Crystal & Symmetry & Theory & Remark & E$_f$ [eV per atom] \\
\hline
Sc2SnTeSe4 & P1 & GGA-PBEsol & - & -0.90 \\
Zn$_6$Cu$_3$Ta$_2$Hf & Cmm2 & HSE06 & doubtful: it includes the strain energy of another functional's geometry & -0.03 \\
GaPd$_2$Zr & Fm$\bar{3}$m & RPA@r2SCAN & doubtful: it includes the strain energy of another functional's geometry & -0.78 \\
Ag$_3$CuHf$_4$Ge$_8$ & I$\bar{4}$2m & PET-OMat-S (machine-learned potential) & - & -0.29 \\
PbGaMg$_4$ & Imma & BEEF-vdW & doubtful: it includes the strain energy of another functional's geometry & -0.02 \\
HgMn$_2$C & R$\bar{3}$m & RPA@PBEsol & doubtful: it includes the strain energy of another functional's geometry & -0.01 \\
GaBN$_2$ & P$\bar{4}$m2 & SCAN & doubtful: it includes the strain energy of another functional's geometry & -0.58 \\
ScGeNO$_2$ & I2$_1$2$_1$2$_1$ & RPA@r2SCAN & - & -1.89 \\